First-principles data

| formula | case | theory | remark | standard Gibbs free energy change at 25 °C [kJ mol⁻¹] |
|---|---|---|---|---|
| the aqueous conversion of [Zn(C2H7NO)(OH)(H2O)]⁺ (distorted tetrahedral, singlet, ligand bound by 1 alcohol OH and 1 amine N, protonated at coordinated alcohol O) to [Zn(C2H7NO)(OH)(H2O)3]⁺ (trigonal bipyramidal, singlet, ligand bound by 1 amine N, protonated at alcohol O) | balanced by liquid water; ligand, in any protonation state: ethanolamine | r2SCAN-D4/SMD//B3LYP-D4 with no outer waters | not checked against measurements | 3.3 |
| aqueous conversion of [FeF3(OH)(H2O)2]⁻ (distorted octahedral, sextet) to [FeF3(OH)(H2O)]⁻ (trigonal bipyramidal, sextet) | water in the balanced reaction taken as liquid | PBE0-D3(BJ)/SMD//B3LYP-D4 with no outer waters | not checked against measurements | -13.4 |